First-principles data

| Crystal | Space group | Case | Method | Remark | Result |
|---|---|---|---|---|---|
| Sc4PdZnGa2 | R-3m | - | r²SCAN | - | density of states within about 0.2 eV of the Fermi level 0.478 states/eV per atom |
| BaSr2RhO5 | Immm | (010) surface, 11.9 Å film | r2SCAN+D3(BJ)-ATM | - | density of states within about 0.2 eV of the Fermi level 0.184 states/eV per atom; spin polarisation near the Fermi level -87.20 %; largest spin moment on one atom 0.769 μB |
| tetragonal TiPtPdAu | I-4m2, #119 | - | r2SCAN+SOC | - | density of states within about 0.2 eV of the Fermi level 0.380 states/eV per atom; mean Fermi velocity 4.864 10⁵ m/s |
| V3Mo | - | (100)-cut slab, roughly 9 Å in thickness, a {100} face of the cubic parent, outermost vanadium substituted with tantalum | HSE | - | density of states within about 0.2 eV of the Fermi level 0.791 states/eV per atom |
| trigonal CoAg2Cu3 | P-3m1, #164 | - | r²SCAN | - | density of states within about 0.2 eV of the Fermi level 0.412 states/eV per atom; spin polarisation near the Fermi level -34.77 %; largest spin moment on one atom 2.030 μB |
| monoclinic Pd5Ag2(110) | C2/c, #15 | d_slab = 9.0 Å | r2SCAN+rVV10 | - | density of states within about 0.2 eV of the Fermi level 1.253 states/eV per atom |
| tetragonal LaPdMnGe2(100) | I-4m2, #119 | d_slab = 6.4 Å | GGA-PBEsol | - | density of states within about 0.2 eV of the Fermi level 0.700 states/eV per atom; spin polarisation near the Fermi level -14.50 %; largest spin moment on one atom 3.439 μB |
| tetragonal LaCuAlSi2(100) | I-4m2, #119 | d_slab = 6.1 Å | HSE | - | density of states within about 0.2 eV of the Fermi level 0.473 states/eV per atom |
| orthorhombic SrPdNiGa5(010) | Imm2, #44 | d_slab = 7.1 Å | HSE | - | density of states within about 0.2 eV of the Fermi level 0.417 states/eV per atom |
| Ta3Nb4Rh | - | (110)-cut slab, about 9 Å thick, with vanadium in place of the outermost niobium | r²SCAN | - | density of states within about 0.2 eV of the Fermi level 0.880 states/eV per atom; spin polarisation near the Fermi level -2.49 %; largest spin moment on one atom 2.140 μB |
| orthorhombic TaWMo(100) | Fmm2, #42 | d_slab = 6.4 Å | GGA-PBEsol | - | density of states within about 0.2 eV of the Fermi level 1.351 states/eV per atom |
| tetragonal CeAu4Zn2(100) | I4/mmm, #139 | d_slab = 3.5 Å | GGA-PBEsol | - | density of states within about 0.2 eV of the Fermi level 2.662 states/eV per atom; spin polarisation near the Fermi level 87.66 %; largest spin moment on one atom 1.038 μB |
| tetragonal ordered Ta0.5Nb2.5W | I4/mmm, #139 | - | r2SCAN+SOC | - | density of states within about 0.2 eV of the Fermi level 1.062 states/eV per atom |
| ThAu2In | - | (110) film, about 12 Å thick, with Ag for the outermost Au | HSEsol | - | density of states within about 0.2 eV of the Fermi level 0.392 states/eV per atom |
| Hf2Mn3Fe | P63/mmc | (10-10) surface, 8.3 Å film | r²SCAN | doubtful | density of states within about 0.2 eV of the Fermi level 0.798 states/eV per atom; spin polarisation near the Fermi level -5.76 %; largest spin moment on one atom 3.875 μB |
| Mg5Zn | P-6m2 | (11-20) surface, 7.8 Å film | r²SCAN | - | density of states within about 0.2 eV of the Fermi level 0.451 states/eV per atom |